Computed values

compound; space group; theory; remark; formation energy [eV/atom]
YCoAl2; Cmcm; PET-OMat-S (machine-learned potential); -; -0.54
Cd3Sn3S4Se2; C2/m, #12; MACE-MPA-0+D3(BJ) (machine-learned potential); -; -0.56
AlAuB4; P6/mmm, #191; mBEEF; -; 0.24
HgGeTe; Pmn21; PET-OMAD-S (machine-learned potential); -; 0.01
MgSc2SnO6; P-6m2, #187; HSE06; -; -2.78
LiGaSnSe4; Ama2, #40; PET-OMAD-S (machine-learned potential); -; -0.56
Hf3Si5C8; P3m1; PET-OMAD-S (machine-learned potential); -; -0.04
Y4PtAl3; Pmm2, #25; PET-OMat-S (machine-learned potential); -; -0.64
CsTlPdSe2; Imm2, #44; PBEsol; -; -0.61
Ni3Fe; P63/mmc, #194; PBEsol; -; -0.07
Tl2PbZn2S4; C2/m, #12; HSE06; -; -0.59
Na2BrI; Imma, #74; MACE-MPA-0 (machine-learned potential); -; -1.54
LaOs2Zn2C; P4/mmm, #123; BLYP; doubtful: it includes the strain energy of another functional's geometry; -0.28
Na3CrO4; I-42m, #121; HSE06; doubtful: it includes the strain energy of another functional's geometry; -1.79
PtTi; P213, #198; PBEsol; -; -0.79
BeCdSnO4; P-42c, #112; MACE-MPA-0 (machine-learned potential); -; -1.79